Simulation summary

According to r2SCAN+rVV10, the hexagonal La(0001)/hexagonal SrIn₂P₂(0001) interface (remark: this method failed a lab check: work of separation) has an ideal work of separation (W_sep) of 2.35 J/m^2. According to r2SCAN+rVV10, the tetragonal PtS(110)/cubic ZnGa₂O₄(111) interface has an ideal work of separation (W_sep) of 1.71 J/m^2, a shortest nearest-neighbor distance across the interface of 2.06 Å and an interfacial dipole energy of 1.51 eV. According to r2SCAN+rVV10, R-3m MgAl2Se4(0001) on Fm-3m CaF2(111) has an ideal work of separation (W_sep) of 0.327 J/m^2, a shortest nearest-neighbor distance across the interface of 3.35 Å and an interfacial dipole energy of -0.299 eV. According to r2SCAN+rVV10, the cubic Cs₂TeCl₆(110)/monoclinic HfS₃(001) interface has an ideal work of separation (W_sep) of 0.166 J/m^2, a shortest nearest-neighbor distance across the interface of 3.50 Å and an interfacial dipole energy of 0.0616 eV. According to r2SCAN+rVV10, the rock-salt GdSb(100)/cubic ZrN(100) interface has an ideal work of separation (W_sep) of 1.15 J/m^2, a shortest nearest-neighbor distance across the interface of 2.70 Å and a contact potential difference V_CPD of 1.96 eV. According to r2SCAN+rVV10, the TaN(101̄0) [P6̄m2]/tetragonal TiAl(110) interface has an ideal work of separation (W_sep) of 3.40 J/m^2, a shortest nearest-neighbor distance across the interface of 1.92 Å and a contact potential difference V_CPD of 1.35 eV. According to r2SCAN+rVV10, the cubic CaO(100)/cubic BaTe(100) interface has an ideal work of separation (W_sep) of 0.474 J/m^2, a shortest nearest-neighbor distance across the interface of 2.91 Å and an interfacial dipole energy of -0.975 eV. According to r2SCAN+rVV10, the hexagonal Ti(101̄0)/rhombohedral GaF₃(101̄4) interface, lattice match 4 (remark: this method failed a lab check: work of separation) has an ideal work of separation (W_sep) of 3.52 J/m^2. At the r2SCAN+rVV10 level, Ibam SiS2(100) on I-42d CuGaS2(103) shows an ideal work of separation (W_sep) of 0.230 J/m^2, a shortest nearest-neighbor distance across the interface of 2.33 Å and an interfacial dipole energy of -0.913 eV. At the r2SCAN+rVV10 level, HfO₂(101) (tetragonal zirconia structure) with a Ru(0001) overlayer (remark: this method failed a lab check: a work of adhesion's change between two substrates) shows a separation work of 1.68 J/m^2, a min(W_sep, 2γ_metal) of 1.68 J/m^2 and a Young's contact angle of 119 deg. According to r2SCAN+rVV10, the tetragonal Ba₂SnO₄(001)/cubic BaZrO₃(100) interface has an ideal work of separation (W_sep) of 2.67 J/m^2, a shortest nearest-neighbor distance across the interface of 2.09 Å and an interfacial dipole energy of -1.56 eV. According to r2SCAN+rVV10, the hexagonal Mg(0001)/orthorhombic BaCu₂Se₂(101) interface (remark: this method failed a lab check: work of separation) has an ideal work of separation (W_sep) of 0.857 J/m^2. According to r2SCAN+rVV10, F-43m BP(111)A on Fm-3m Li2O(111), fit 2 has an ideal work of separation (W_sep) of 1.54 J/m^2, a shortest nearest-neighbor distance across the interface of 1.61 Å and an interfacial dipole energy of 4.39 eV. At the r2SCAN+rVV10 level, the tetragonal FeF₂(110)/tetragonal SnO₂(110) interface, lattice match 3 shows an ideal work of separation (W_sep) of 2.13 J/m^2, a shortest nearest-neighbor distance across the interface of 1.94 Å and an interfacial dipole energy of -0.915 eV. At the r2SCAN+rVV10 level, the orthorhombic SiSe₂(110)/orthorhombic Sr₂Ta₂O₇(010) interface, lattice match 2 shows an ideal work of separation (W_sep) of 0.238 J/m^2, a shortest nearest-neighbor distance across the interface of 2.95 Å and an interfacial dipole energy of -0.480 eV. At the r2SCAN+rVV10 level, the rhombohedral IrF₃(101̄4)/cubic InP(110) interface shows an ideal work of separation (W_sep) of 2.11 J/m^2, a shortest nearest-neighbor distance across the interface of 2.21 Å and an interfacial dipole energy of 1.74 eV. At the r2SCAN+rVV10 level, the hexagonal WSe₂(0001)/rhombohedral La₄Ti₃O₁₂(0001) interface shows an ideal work of separation (W_sep) of 0.508 J/m^2, a shortest nearest-neighbor distance across the interface of 3.26 Å and an interfacial dipole energy of 0.219 eV. At the r2SCAN+rVV10 level, HfN(110) (rock salt type) with a Ta(110) overlayer shows a separation work of 3.90 J/m^2, a min(W_sep, 2γ_metal) of 3.90 J/m^2, a Young's contact angle of 68.7 deg and a vertical distance across the interface of 2.16 Å. According to r2SCAN+rVV10, the orthorhombic PdF₄(100)/hexagonal MoTe₂(0001) interface has an ideal work of separation (W_sep) of 0.928 J/m^2, a shortest nearest-neighbor distance across the interface of 2.49 Å and an interfacial dipole energy of 5.43 eV. At the r2SCAN+rVV10 level, P-4m2 AlGaAs2(112) [zincblende (110)] on P42/mnm ZnF2(100) shows an ideal work of separation (W_sep) of 1.13 J/m^2, a shortest nearest-neighbor distance across the interface of 1.83 Å and an interfacial dipole energy of -0.0767 eV. At the r2SCAN+rVV10 level, R-3m PtCoO2(01-12) on Fm-3m ZrO2(111) (remark: this method failed a lab check: work of separation) shows an ideal work of separation (W_sep) of 1.72 J/m^2. According to r2SCAN+rVV10, the zinc-blende BeTe(110)/sillenite Bi₁₂SiO₂₀(110) interface has an ideal work of separation (W_sep) of 0.722 J/m^2, a shortest nearest-neighbor distance across the interface of 1.49 Å and an interfacial dipole energy of 1.17 eV. At the r2SCAN+rVV10 level, Fm-3m Cu(111) on R-3c CaCO3(0001) (remark: this method failed a lab check: work of separation) shows an ideal work of separation (W_sep) of 0.586 J/m^2. At the r2SCAN+rVV10 level, the cubic InSb(100)/trigonal Pr₂O₃(0001) interface shows an ideal work of separation (W_sep) of 0.573 J/m^2, a shortest nearest-neighbor distance across the interface of 2.19 Å and an interfacial dipole energy of 0.630 eV. At the r2SCAN+rVV10 level, the tetragonal YSi₂(001)/rhombohedral Bi(0001) interface shows an ideal work of separation (W_sep) of 0.688 J/m^2, a shortest nearest-neighbor distance across the interface of 2.92 Å and a contact potential difference V_CPD of 0.330 eV. At the r2SCAN+rVV10 level, the hexagonal Ti₅Si₃(101̄0)/fluorite-type PtIn₂(110) interface shows an ideal work of separation (W_sep) of 2.98 J/m^2, a shortest nearest-neighbor distance across the interface of 2.37 Å and a contact potential difference V_CPD of -0.722 eV. According to r2SCAN+rVV10, the trigonal SrSb₂O₆(101̄2)/orthorhombic Ta₃N₅(110) interface has an ideal work of separation (W_sep) of 1.58 J/m^2, a shortest nearest-neighbor distance across the interface of 2.09 Å and an interfacial dipole energy of 0.530 eV. At the r2SCAN+rVV10 level, Fm-3m ZrN(100) on Pnma BaCO3(001) (remark: this method failed a lab check: work of separation) shows an ideal work of separation (W_sep) of 0.626 J/m^2. At the r2SCAN+rVV10 level, Fm-3m Li2Se(110) on I-42d CuInSe2(110) shows an ideal work of separation (W_sep) of 0.990 J/m^2, a shortest nearest-neighbor distance across the interface of 2.45 Å and an interfacial dipole energy of -0.920 eV. At the r2SCAN+rVV10 level, the body-centered tetragonal In(001)/β-W(100) interface shows an ideal work of separation (W_sep) of 2.94 J/m^2, a shortest nearest-neighbor distance across the interface of 2.79 Å and a contact potential difference V_CPD of -0.488 eV. According to r2SCAN+rVV10, the cubic Ge(111)/tetragonal HfO₂(100) interface, lattice match 3 has an ideal work of separation (W_sep) of 1.18 J/m^2, a shortest nearest-neighbor distance across the interface of 1.81 Å and an interfacial dipole energy of 1.50 eV. According to r2SCAN+rVV10, the cubic BaSnO₃(110)/cubic InP(110) interface has an ideal work of separation (W_sep) of 1.31 J/m^2, a shortest nearest-neighbor distance across the interface of 2.18 Å and an interfacial dipole energy of -0.898 eV.